Simulation summary

Compound  Space group  Method  Remark  Result  experimental value
La2ZnO4  Cmce  HSE  -  calculated minimum direct band gap 3.28 eV  -
LaGaTeO6  P-31c  HSE  -  calculated minimum direct band gap 5.35 eV  -
Mn2O5V  No. 62  HSE  -  calculated minimum direct band gap 2.33 eV  -
Cd3SSe2  No. 9  HSE  -  calculated minimum direct band gap 1.65 eV; calculated SOC-corrected band gap 1.55 eV  -
K2PbO3  P63/mcm  HSE  -  calculated minimum direct band gap 2.52 eV; calculated SOC-corrected band gap 2.42 eV  -
Al9BO19Si2  No. 8  r²SCAN0  -  calculated minimum direct band gap 8.19 eV; crystallographic density D_x 3.17 g/cm³; ΔE vs. competing phases 16 meV atom⁻¹  -
CdPo  No. 216  HSE  -  calculated minimum direct band gap 0.14 eV; crystallographic density D_x 6.92 g/cm³; ΔE vs. competing phases -224 meV atom⁻¹  density = 7.2 g/cm³ (sphalerite)
Bi4Cu3La3  No. 220  HSE  -  calculated minimum direct band gap 0.60 eV; crystallographic density D_x 9.38 g/cm³; ΔE vs. competing phases -32 meV atom⁻¹  -
CaGeTe2  Pm  HSE  -  calculated minimum direct band gap 1.39 eV; calculated SOC-corrected band gap 1.14 eV; crystallographic density D_x 4.93 g/cm³; ΔE vs. competing phases 41 meV atom⁻¹  -
Ga2La4O9 cuspidine  -  r²SCANh  -  calculated minimum direct band gap 5.15 eV; crystallographic density D_x 5.71 g/cm³; ΔE vs. competing phases -4 meV atom⁻¹  -
GaO6Sm3  No. 36  HSE  4f levels left out  calculated minimum direct band gap 5.50 eV; calculated SOC-corrected band gap 5.33 eV  -
AuBiO2  No. 15  HSE  -  calculated minimum direct band gap 2.75 eV; crystallographic density D_x 8.92 g/cm³; ΔE vs. competing phases 58 meV atom⁻¹  -
YScSe3  Cmcm  HSE  -  calculated minimum direct band gap 1.40 eV  -
InS3Sc  No. 36  HSE06+D3  -  calculated minimum direct band gap 2.75 eV; crystallographic density D_x 3.80 g/cm³; ΔE vs. competing phases 50 meV atom⁻¹  -
Ga2TeS  P3m1  HSE  -  calculated minimum direct band gap 2.42 eV; calculated SOC-corrected band gap 1.32 eV  -
Cu2SSe2Zr  No. 12  r²SCAN  -  calculated minimum direct band gap 0.79 eV  -
ordered Mg0.75Cd0.25Se  No. 31  HSE  -  calculated minimum direct band gap 3.14 eV  -
Cs4Sn2Te7  No. 15  HSE  -  calculated minimum direct band gap 1.94 eV  -
Cr2InKO8  No. 148  HSE  -  calculated minimum direct band gap 4.11 eV  -
CGa3N3Si  No. 6  HSE  -  calculated minimum direct band gap 3.89 eV  -
As3Ba5O  No. 140  HSE  -  calculated minimum direct band gap 0.86 eV  -
Rb2PO3F  Pnma  HSE06+D3  -  calculated minimum direct band gap 6.38 eV; crystallographic density D_x 3.62 g/cm³; ΔE vs. competing phases -28 meV atom⁻¹  -
BiGa2S4  No. 126  HSE  -  calculated minimum direct band gap 3.43 eV  -
Nb2O10Sr5  No. 36  r²SCANh  -  calculated minimum direct band gap 4.17 eV; calculated SOC-corrected band gap 4.14 eV; crystallographic density D_x 4.99 g/cm³; ΔE vs. competing phases 54 meV atom⁻¹  -
CaGeO3  No. 2  HSE  -  calculated minimum direct band gap 5.17 eV  -
Ac2Ca3Ge4  No. 14  HSE  -  calculated minimum direct band gap 0.61 eV  -
N2Ra3Sb2Sr3  No. 194  HSE  -  calculated minimum direct band gap 1.38 eV  -
Cs2SiH6  Fm-3m  HSE  -  calculated minimum direct band gap 3.79 eV; crystallographic density D_x 3.21 g/cm³; ΔE vs. competing phases -96 meV atom⁻¹  -
O2V(B)  No. 12  r²SCANh  -  calculated minimum direct band gap 0.86 eV; crystallographic density D_x 4.08 g/cm³; ΔE vs. competing phases 7 meV atom⁻¹  density = 4.05 g/cm³ (VO2(B))
Nd2O2Te  No. 139  HSE  4f levels left out  calculated minimum direct band gap 2.97 eV; calculated SOC-corrected band gap 2.15 eV  -
Ag3F6Sr  No. 65  HSE  -  calculated minimum direct band gap 1.43 eV  -
wulfenite (PbMoO4)  I41/a  HSE  -  calculated minimum direct band gap 3.76 eV  -